Computed values

Formula	Space group	Case	Theory	Remark	Result
trigonal As1 B6 N3 P2	P31m	-	GFN1-xTB (tight binding)	-	bulk elastic modulus 211 GPa
Sn3GeSSe7	Pm	-	DFT (LDA)	doubtful: it includes the strain energy of another functional's geometry	formation energy from the elements -0.33 eV/atom
SnPtS4	P2/m	-	LDA (VWN)	-	m_e* 0.45 m0
HfMoN2	P-6m2	(11-20) surface, 9.1 Å film	DFT (PBE)	-	surface energy per unit area 1.29 J m⁻²
orthorhombic Mo1 S4 Ta1	Pmmn	-	DFT (LDA)	-	calculated E_g 0.00 eV
CaGaGe	P63/mmc	neutral Ca vacancy (next to 6 Ge), 36-atom cell	DFT (PBEsol)	-	N(E) within ~0.4 eV of E_F 0.177 states/eV per atom
monoclinic Bi2 Sb2 Se3 Te3	Cm	2D slab, 2-layer	r2SCAN+D3(BJ)-ATM	-	cleavage energy E_cl 0.26 J m⁻²
orthorhombic Ge1 Mo1 Si3 W1	Amm2	(010) surface plane, 4.6 Å thick film	WC	-	N(E) within ~0.2 eV of E_F 0.652 states/eV per atom
SrMg2CO	P3m1	-	hybrid DFT (HSE06)	-	calculated direct band gap 0.228 eV
Ge2Si5	P1	-	DFT (LDA)	-	calculated widest gap in the density of states around E_F 0.418 eV; calculated energy of the lowest unoccupied state relative to the highest occupied state 0.418 eV
elemental tantalum (Ta)	-	film with its surfaces parallel to the (111) planes, ≈13-Å-thick layer	DFT (PBE)	-	N(E) within ~0.2 eV of E_F 1.299 states/eV per atom
InGaAsSb	P3m1	neutral Ga vacancy (next to 4 As), 32-atom cell	DFT (PBE)	doubtful	net spin magnetization integrated over the cell 0.313 Bohr magnetons; largest on-site spin moment 0.030 Bohr magnetons